According to hybrid DFT (HSE06), Na3AgS2 (No. 72) has a calculated largest spacing between adjacent energy levels near the Fermi level of 3.332 eV and a calculated energy of the lowest unoccupied state relative to the highest occupied state of 3.332 eV.

At the PBE+D3(BJ) level, In3GaSe3S (No. 156) shows a calculated largest spacing between adjacent energy levels near the Fermi level of 0.402 eV and a calculated energy of the lowest unoccupied state relative to the highest occupied state of 0.402 eV.

According to HSE06@PBE, a sheet of HfZrP2I2 (remark: doubtful: the step to a band edge, which was taken from another method's bands, may not hold here) has a calculated band gap of 2.0 eV.

According to SevenNet-0 (machine-learned potential), NiRuSi4 (No. 123) has a volume per atom of 14 Å³/atom.

According to DFT (r2SCAN), SnW3O8 (No. 71) has a formation energy of -1.9 eV atom⁻¹.

At the DFT-PBE level, an AlGaN2(10-10) slab (No. 166) (3.4 Å thick film) shows an IP of 5.1 eV.

According to DFT-PBEsol, V substituting for Zr (site 3 of 3) in ZrSiC2 (P3m1) (11.1% V) (remark: doubtful) has a cell spin magnetic moment of 0.250 Bohr magnetons and a largest on-site spin moment of 0.074 Bohr magnetons.

At the DFT (LDA) level, InAlS3 (No. 9) shows an electron effective mass of 0.27 m₀.

At the r2SCAN+rVV10 level, the (0001) surface of Y2O3 (R-3c) (5.1 Å film) shows a surface energy of 1.6 J m-2. Experiment gives Y2O3 (cubic, Ia-3) a mean surface energy of 1.66 J/m² (surface enthalpy).

At the DFT-PBEsol level, KSbS2 (C2/c) shows a formation energy of -0.7 eV atom⁻¹.

At the RPBE level, a sheet of PbCl2 shows a conduction band minimum below the vacuum level of 4.0 eV.

According to DFT (r2SCAN), a ZnInAlO4(11-20) slab (No. 160) (6.6 Å thick film) has an IP of 6.4 eV.

At the SevenNet-0+D3(BJ) (machine-learned potential) level, the point defect Va_O^{0} (site 5 of 6) in CdZn5O6 (No. 156) (relative to the pure elements, supercell of 36 atoms) shows a ΔEf of 4.4 eV.

At the DFT-PBEsol level, the point defect Bi_Hf in a sheet of hafnium diselenide (site fraction 1/12) (remark: doubtful: the k-mesh, or the interpolation on it, may be too coarse) shows a vacuum work function of 5.7 eV.

According to DFT-PBEsol, the point defect Va_Hf^{0} in Hf3InN4 (No. 221) (calculated in a cell of 32 atoms) has a mean radial displacement of the defect's first coordination shell (positive outward) of 0.089 Å and a largest host-atom relaxation distance of 0.165 Å.

At the DFT-PBE level, a rutile vanadium dioxide(100) slab (11.3 Å thick film) shows a vacuum work function of 5.7 eV. As measured, VO2 (P21/c) has a work function of 4.81 eV.

According to PBE+D3(BJ)-ATM, a sheet of In2SeS (No. 164) (N = 3 layers) has a calculated band gap of 1.0 eV.

According to DFT-PBE, a (10-10) film of SnCu (t ≈ 11 Å, outermost Sn atoms replaced with Al) (remark: doubtful) has a mean density of states in a window of roughly ±0.2 eV centred on EF of 0.394 states/eV per atom.

According to DFT (r2SCAN), a sheet of InTaS2Se2 (No. 6) (N = 2 layers) (remark: doubtful) has an IP of 5.9 eV.

According to rSCAN, the point defect Sc_Ca (next to 1 Bi, 8 Ca and 4 In) in Ca4InBi (No. 99) (site fraction 1/16) (remark: doubtful: it includes the strain energy of another functional's geometry) has an energy of substitution of 1.0 eV.

At the DFT-PBE level, the (10-10) surface of wurtzite SiGe (P63mc) (6.8 Å film, hydrogen-capped) shows a conduction band minimum below the vacuum level of 3.5 eV.

At the DFT (r2SCAN) level, the point defect Va_Ta^{0} (6-fold site) in Zr3Ta3Al2C4 (No. 164) (calculated in a cell of 36 atoms) shows a mean radial displacement of the defect's first coordination shell (positive outward) of 0.110 Å and a largest host-atom relaxation distance of 0.113 Å.

At the PET-MAD-S 1.6 (machine-learned potential) level, Cs4SnPb3I12 (No. 229) (remark: doubtful: the cell and its end members may not have kept one structure) shows an enthalpy of mixing ΔH_mix from the Pm-3m end members CsSnI3 and CsPbI3 of 1.363 meV per atom.

According to DFT (LDA), a B2 CoFe(110) slab (12.1 Å thick film) has a magnetic moment per atom of 2.2 Bohr magnetons per atom.